BaSiP2O8 in C2/m by DD-r²SCANH → calculated maximum bandgap in the neighbourhood of the Fermi energy 9.575 eV, calculated energy gap between occupied and unoccupied states 9.575 eV
ordered Sn0.375Ge0.625Se0.625Te0.375 in Cm by DFT-LDA → calculated maximum bandgap in the neighbourhood of the Fermi energy 0.548 eV, calculated energy gap between occupied and unoccupied states 0.548 eV
Ag3AsS4 in Pmn21 by revTPSS → calculated maximum bandgap in the neighbourhood of the Fermi energy 0.738 eV, calculated energy gap between occupied and unoccupied states 0.629 eV
Hg2Cd4SSe5 in R3 by HSE06 hybrid DFT → calculated maximum bandgap in the neighbourhood of the Fermi energy 0.979 eV, calculated energy gap between occupied and unoccupied states 0.979 eV